Simulation summary

compound  space group  method  energy at which direct absorption first reaches 1 per micrometre [eV]  calculated absorption threshold measured from the band-gap energy [eV]  energy at which direct absorption first reaches 10 per micrometre [eV]  absorption coefficient at 589 nm from direct transitions [per μm]  ideal solar cell efficiency for a 0.5 μm thick absorber with direct absorption only [%]
C16H17NO3S  P-1  r2SCAN+rVV10 shifted to the HSE06 gap  3.86  0.01  3.89  0.00  0.1